| formula | space group | system | method | remark | result |
|---|---|---|---|---|---|
| F-terminated β-Ga2O3(010) (11.6 F/nm²) | - | reaction Ga* + 3 F* + 3 H2(g) → Ga vacancy + GaH3(g) + 3 HF(g) at a top Ga atom (originally bonded to 3 F and 2 O), A = 1.37 nm² per surface cell | r²SCAN+rVV10 | this method missed its lab check on which materials etch; the surface is metastable, as it has a lower form | overall reaction energy, normalised to the number of atoms removed 6.92 eV |
| NH2/NH-terminated β-Si3N4(0001) with 6.0 NH2 nm⁻² and 6.0 NH nm⁻² | - | Hf atom (bonded to 4 I, and to N of the surface) of intact adsorbed HfI4, θ = 0.67 nm⁻² | r²SCAN on r²SCAN+rVV10 geometries | - | net Bader charge of the hafnium atom in the ground state 2.10 e |
| short-circuited VN(001)/KNbO3(001)/VN(001) heterostructure with KNbO3 in the tetragonal P4mm phase | - | 17 cation planes thick, ending in NbO2, rock-salt VN strained to fit the film, abrupt single-domain model, planes counted from the interface that the polarization points away from | r²SCAN+rVV10 | not checked against measurements | mean net Bader charge on the cations of cation layer 7 2.84 e; mean net Bader charge on the cations of cation layer 8 0.83 e; mean net Bader charge on the cations of cation layer 9 2.84 e; mean net Bader charge on the cations of cation layer 10 0.83 e; mean net Bader charge on the cations of cation layer 11 2.84 e; mean net Bader charge on the cations of cation layer 12 0.83 e |
| baddeleyite-type hafnium(IV) oxide | - | Pb replacing Hf (Pb_{Hf}), most favourable atomic arrangement for each defect charge | DD-r²SCAN | the supercell may bias an open shell's anisotropy; not checked against measurements | rate of change of the formation energy with equibiaxial tensile strain in (001), charge +1, Fermi level at the top of the valence band -69 meV/%; slope of defect formation energy vs. tensile strain, uniaxial stress along [100], charge +1, Fermi level at the valence band edge -5 meV/% |
| S_Ru substitutional defect at the Σ7 (321)[-111] symmetric tilt GB in RuAl (CsCl type) | - | solute concentration at the boundary of 1 atom/1.00 nm² | RPBE | not checked against measurements | free-surface minus interface segregation energy per solute atom (Rice-Wang, negative = embrittling), with the solute at its as-cleaved surface site -1.63 eV |
| single Au adatom on a freestanding 1T-HfSe2 monolayer | - | - | rev-vdW-DF2 | not checked against measurements | formation energy for charge state q = 0, with μ_Au from face-centered cubic Au 1.88 eV |
| one Ti atom on free-standing monolayer 1T-PtSe2 with one Pt vacancy | - | - | HSE06+rVV10 on r²SCAN+rVV10 geometries | not checked against measurements; may not be converged; the atom pulls one of the sheet's from its place; from below, a trap on the path costs more to leave | permeation barrier through the sheet from the upper side, relative to the adsorption site where the atom lands 5.54 eV; ΔE‡ for upward passage through the sheet, relative to the landing site on the lower face 0.28 eV |
| melt-quenched TaN thin film on bcc W(100) | - | layer atom density 44 per nm², sample mean (N = 2), simulation cell area 161 Å² | PBEsol + Boltzmann transport | the same calculation in r2SCAN missed its lab check; a learned potential made the layer; the bare face reconstructs in this cell | fraction of drift momentum lost in surface scattering, 1 - p (0 if specular) 0.705; excess resistivity × film thickness per surface, thick-film limit 12.20 μΩ cm nm |
| gas-phase ion-pair formation e⁻ + InMe2(NMe3) → InMe(NMe3)⁺ + CH3⁻ + e⁻ | - | - | PBE0-D3(BJ)//ωB97X-D3(BJ) | not checked against measurements | reaction threshold energy from thermochemistry at 0 K 7.65 eV |
| aluminium nitride | - | interstitial Si atom (Si_{i}) | HSE | a lower state may be missing; the host's gap may be too narrow; this method missed its lab check | transition level ε(+2/0) measured from the VBM 3.75 eV; transition level ε(+2/0) measured down from the CBM 1.85 eV; transition level ε(0/−1) measured from the VBM 3.96 eV; transition level ε(0/−1) measured down from the CBM 1.64 eV; transition level ε(−1/−2) measured from the VBM 4.65 eV; transition level ε(−1/−2) measured down from the CBM 0.95 eV |
| π-phase Mg3FeAl9Si5 | - | structure optimized with r2SCAN | LAK | - | G/A (ballistic) across (0001) 0.229 ×10¹⁵ S/m²; G/A (ballistic) across (10-10) 0.241 ×10¹⁵ S/m²; G/A (ballistic) across (11-20) 0.245 ×10¹⁵ S/m²; G/A (ballistic) across (10-11) 0.243 ×10¹⁵ S/m² |
| 3R-MoS2 | R3m | interstitial Zn | DD-RSH-CAM | a further charge may be stable; a lower state may be missing; this method missed its lab check | highest stable charge state 2 e; lower limit of the stable charge states 0.00 e |
| S at the Σ13 (431) symmetric tilt boundary with a [-111] tilt axis in bcc molybdenum | - | 0.99 at/nm² of solute | r²SCAN | this method missed its lab check | strongest-binding-site segregation energy, relative to the most stable site in bulk Mo (negative if bound) -2.10 eV |
| 5-layer stack of BN in Ab Ca Ac Cb Bc stacking | - | bottom-up stacking notation, uppercase anions | rev-vdW-DF2 with spin-orbit coupling | not checked against measurements | VBM relative to the vacuum level above (at 0.93 of the way from Γ to K) -5.918 eV; proportion of the valence-band-edge state localised in layer 1 from the bottom 5 %; proportion of the valence-band-edge state localised in layer 2 from the bottom 46 %; proportion of the valence-band-edge state localised in layer 3 from the bottom 44 %; proportion of the valence-band-edge state localised in layer 4 from the bottom 4 %; proportion of the valence-band-edge state localised in layer 5 from the bottom 1 % |
| amorphous TiO2 surface with an OH density of 4.1 nm⁻² | - | full inhibitor layer of trimethoxy(propyl)silane (bound by Si(nPr)(OMe)3 + H* → SiC5H13O2* + CH4O), 1.46 nm² supercell, coverage of 2.0 molecules/nm² | r²SCAN+rVV10 | one patch of a glass that a learned potential made; sensitive to the site | E_HOMO − E_vac of the slab -6.54 eV; lowest unoccupied level of the slab relative to vacuum -3.84 eV |
| H at the coincidence interface of Ir(111) with N-terminated WC-type TaN(0001) | - | most stable site, one solute atom per 1.02 nm², matched at 16:13 surface cells, rotated by 13.9°, TaN strained by 2.7% and 2.7% | r²SCAN | an idealized interface, with no sites tried inside the TaN | nearest Ir neighbor distance of the H solute 1.68 angstrom; QTAIM charge of the H solute -0.07 e; Voronoi atomic volume of segregated H 14.7 Å^3 |
| 1T-Nb2CS2 | P-3m1 | structure optimized with r2SCAN | r²SCAN + Boltzmann transport with a constant mean free path | this method missed its lab check; without dispersion, so weakly bound layers or chains may lie too far apart; so anisotropic that a polycrystal's value can lie far from the mean; numerically unsure, as it hardly conducts in one direction | ordinary Hall coefficient R0 at 295 K in a weak field parallel to a (negative for electron-like carriers) -3.54 ×10⁻¹⁰ m³/C; initial slope dρ_H/dB of the ordinary Hall resistivity at 295 K for B ∥ c (negative if electron-like) -6.21 ×10⁻¹⁰ m³/C; ordinary ⟨RH⟩ (295 K, B → 0, orientation average) -4.43 ×10⁻¹⁰ m³/C |
| YCuIn | P-62m | structure optimized with r2SCAN | r²SCAN | - | ⟨vF⟩ 5.70 ×10⁵ m/s |
| ZnO | P63mc | Fe on Zn's site at the I2 stacking fault on (0001), charge +1 | r²SCAN | - | iron Bader net charge at the nearest site to the fault plane 1.73 e; nearest-neighbour distance of Fe at the site closest to the fault plane 1.901 angstrom; Bader charge on Fe in the bulk-like region far from the fault 1.74 e; shortest bond length of Fe in the bulk-like region away from the fault 1.9 angstrom |
| I-adsorbed Cu(100) (θ = 11.8 I/nm², initially adsorbate-free surface) | - | A = 1.01 nm² per surface cell | r²SCAN+rVV10 | a rebuilt layer, which a real surface needn't reach | mean Bader charge before the modification, lifted surface Cu bonded to 3 I of the added atoms -0.02 e; final mean Bader charge on lifted surface Cu with 3 bonds to added I 0.38 e; bond length d_avg before modification (unbroken backbonds to Cu neighbors, lifted surface Cu coordinated to 3 added I) 2.516 angstrom; avg. d(Cu–Cu) of intact backbonds after modification (lifted surface Cu bound to 3 added I) 2.432 angstrom |
| elemental silicon | - | substitutional I impurity (I_{Si}), q = +1, defect density 1×10²⁰ cm⁻³, without phonon-carrier scattering | HSE06 (partly with r²SCAN force constants) + T-matrix and Boltzmann transport | the same calculation in r2SCAN missed its lab check on dopants that give free carriers; rough, as its electronic state depends on the k-points | average phonon-defect scattering rate at 1 THz due to force-constant changes only 0.43 ns⁻¹; average phonon-defect scattering rate at 1.5 THz due to force-constant changes only 2.5 ns⁻¹; average phonon-defect scattering rate at 2 THz due to force-constant changes only 10 ns⁻¹; average phonon-defect scattering rate at 3 THz due to force-constant changes only 240 ns⁻¹; average phonon-defect scattering rate at 4 THz due to force-constant changes only 160 ns⁻¹; average phonon-defect scattering rate at 6 THz due to force-constant changes only 140 ns⁻¹ |
| germanium | - | interstitial Mn atom (Mn_{i}), most favourable atomic arrangement for each defect charge | r²SCAN | - | lowest principal elastic dipole moment at charge +1 and EF = Ev (positive sign: defect expands the lattice) 4.0 eV; P2 (principal elastic dipole components ordered P1 ≤ P2 ≤ P3, positive = expansive), q = +1, EF = E_VBM 6.7 eV; largest principal value of the elastic dipole tensor in charge state +1 with the Fermi level at the VBM (positive for lattice expansion) 6.7 eV |
| SnCl4 on hydroxylated α-cristobalite SiO2(101) with 4.9 Q3 silanols per nm² | - | coverage 0.61 × 10¹⁴ cm⁻², molecular state | r²SCAN+rVV10 | this method missed its lab check | adsorption energy (negative if bound) -0.65 eV |
| bimolecular gas-phase addition step N2H4 + WOF4 → W(NH2NH)(OH)F4 | - | - | transition-state theory with Eckart tunneling on r²SCAN-D4//ωB97X-D3(BJ) | not checked against measurements; may be far slower at low pressure | log10(k∞/cm³ molecule⁻¹ s⁻¹) at 100 °C -17.8; log10(k∞/cm³ molecule⁻¹ s⁻¹) at 200 °C -17.3; log10(k∞/cm³ molecule⁻¹ s⁻¹) at 300 °C -16.9; log10(k∞/cm³ molecule⁻¹ s⁻¹) at 400 °C -16.6 |
| the gas-phase reaction In(OiPr)3 + H2O → In(OH)(OiPr)2 + iPrOH | - | - | ωB97M-V//PBE0-D3(BJ) | not checked against measurements; the saddle lies below the separated products; the reactants first form a complex; the barrier from the reactants' complex may be much higher | apparent enthalpy barrier of the single step at 298 K, relative to infinitely separated reactants -52.1 kJ mol⁻¹; one-step free-energy barrier at T = 298 K and p = 1 bar, measured from the isolated reactants -8 kJ mol⁻¹; one-step free-energy barrier at T = 500 K and p = 1 bar, measured from the isolated reactants 22 kJ mol⁻¹; one-step free-energy barrier at T = 700 K and p = 1 bar, measured from the isolated reactants 52 kJ mol⁻¹ |
| MoOCl2* → MoCl2* + O* on the Si-terminated Mo5Si3(110) surface | - | - | harmonic transition-state theory on rev-vdW-DF2 | this method missed its lab check on barriers | lg(k_fwd/s⁻¹) at 200 °C 4.7; lg(k_fwd/s⁻¹) at 300 °C 6.2; lg(k_fwd/s⁻¹) at 400 °C 7.2; log10 of the reverse rate constant in s⁻¹ at 300 °C, per site at unit coverages 0.3 |
| dissociation of adsorbed AlH2(acac) into adsorbed AlH2 and adsorbed acetylacetonate on the (0001) surface of Ru | - | acac: acetylacetonate | RPBE//rev-vdW-DF2 | - | forward activation barrier from the adsorbed reactant 2.72 eV; TS energy vs. gas-phase reactant 0.55 eV |
| a-InGaZnO (In:Ga:Zn = 1:4:1) | - | O atom (bonded to 1 In and 2 Ga; 2.44 Å from the defect) at interstitial H (charge +1; as a hydroxyl; nearest metals Ga at 2.5 Å, Zn at 2.5 Å, In at 3.0 Å, Ga at 3.4 Å and In at 3.4 Å) | r²SCAN | such values missed their lab check; a learned potential made the glass | ¹⁷O quadrupole coupling C_Q (eQV_zz/h) 5.12 MHz; η (EFG) 0.17 |
| amorphous Al2O3 with 7.2 OH per nm² | - | tricarbonyl(trimethylenemethane)ruthenium adsorbed on a full inhibitor layer of acetic acid (bound by AcOH + OH* → C2H3O2* + H2O; 5.4 per nm²), less one molecule per cell,, 1.11 nm² cell | transition-state theory on r²SCAN+rVV10 | not checked against measurements; one patch of a glass that a learned potential made; the reference layer relaxed to a lower form; the slab has a lower form; with estimated vibrations | log10 of the rate constant for non-dissociative desorption in s⁻¹ at 150 °C 12.1 |
| clean Ir(111) | - | ordered monolayer of the thiol C12H26S (R-SH → RS* + ½ H2, R = dodecyl), packing density 3.93 molecules/nm², 1 per supercell | optB88-vdW on rev-vdW-DF2 geometries | not checked against measurements; a thicker slab probably binds a little more strongly | energy change per molecule on reaction of the gas with the uncoated surface (negative if energy is released) -3.03 eV |
| Hf2Si2O5N2 in the amorphous state | - | reaction Hf-N + HF → Hf-F + H-N of one molecule with one Hf-N bond, at one 2.22 Å bond picked as typical, with the attacked Hf bonded to 3 O and 4 N, and the leaving N to 4 Hf at angles of 94°, 112° and 113° to the bond, in the product | r²SCAN+rVV10 | a learned potential made the glass; other bonds change too; the molecule splits at another bond first; the attacked bond doesn't fully break | Bader effective charge of the Hf being attacked 2.59 e; net atomic charge of the leaving N from Bader analysis -1.62 e; Bader charge q of the F from the incoming molecule -0.77 e; transferred-H Bader charge 0.42 e |
| the second intermediate in the aqueous cleavage of the Si-O bond of Si(OH)3-OZr(OH)3 (a cluster model of a silicate of Zr) by acid hydrolysis with H3O⁺ | - | 3 further explicit waters, etchant at 1 mol/L, associative path; at this point: adduct | ωB97M-V/SMD//B3LYP-D4 | - | WBI of the Si–O bond to the leaving group 0.44; IAO partial charge of the central Si 1.88 e; intrinsic atomic orbital (IAO) charge of the departing oxygen -0.83 e |